Simulation summary

Calculations on Ti2MnSe4 (space group C2/m) with r2SCAN meta-GGA yield a compression modulus of 62 GPa.
With r2SCAN+rVV10, we obtain for ULiI4Br2 (space group C2/m) a net magnetic moment μ of 0.00 μB/atom.
With r2SCAN meta-GGA, we obtain for PtZr2Ge (space group P2_1/m) an average volume of zirconium atoms by Bader partitioning of 14.5 Å³, an average volume of platinum atoms by Bader partitioning of 26.3 Å³ and an average volume of germanium atoms by Bader partitioning of 22.3 Å³.
Calculations on Cs3Rb2InCl6 (space group C2/m) with HSE06 hybrid DFT yield a calculated energy band gap of 4.21 eV.
With r2SCAN meta-GGA, we obtain for Sillén X1 phase BiBaO2Br a Vzz(Br) of -0.54 ×10²¹ V/m², a ηQ(Br) of 0.24, a modulus of the bromine nuclear quadrupole coupling e²Qq/h of 4.04 MHz and a Br NQR frequency ν_NQR (highest line) of 2.04 MHz.
With r2SCAN meta-GGA, we obtain for Ag2SrSiSeS3 (space group P1) an elastic shear modulus of 18.1 GPa, an E of 48.1 GPa, a Poisson's ratio ν of 0.33, a ρ of 4.61 g/cm^3, a modulus of hydrostatic compression of 44.7 GPa and a universal anisotropic index of 0.55.
Calculations on TiRbP2O7 (space group P2_1/c) with r2SCAN+U yield an effective valence band density of states (300 K) of 7.5e+20 cm^-3, a spacing between the uppermost valence band and the next one of like spin of 0.00 eV and a depth of the opposite-spin valence-band top below the VBM of 2.54 eV.
With r2SCAN meta-GGA, we obtain for Mg2NiIr (space group P4/mmm) a Ni-3d N(EF) per eV per Ni atom of 0.55 and an Ir-5d N(EF) per eV per Ir atom of 0.36.
Calculations on Au4Pd4Mn (space group I4/mmm) with r2SCAN meta-GGA yield a calculated band gap with SOC of 0.00 eV.
Calculations on AgSb (space group P-1) with r2SCAN meta-GGA yield an interband ε2 averaged over 800–2500 nm of 22.
With r2SCAN meta-GGA, we obtain for CaMg2Au4 (space group I4/mmm) a mean net atomic charge of Ca from Bader analysis of 1.47 e, a mean net atomic charge of Mg from Bader analysis of 1.58 e and a mean net atomic charge of Au from Bader analysis of -1.16 e.
With r2SCAN meta-GGA, we obtain for Pt3In (space group P63/mmc) a Drude plasma energy ħΩ_p of 3.80 eV, a Fermi velocity vF (rms) of 3.26 ×10⁵ m/s, a product of resistivity and mean free path of 12.6 ×10⁻¹⁶ Ω m², a plasma frequency along the direction where it is lowest of 3.18 eV, a plasma frequency along the direction where it is highest of 4.79 eV and an electrical resistivity times electron mean free path (ρ·λ) for transport along the best axis of 8.71 ×10⁻¹⁶ Ω m².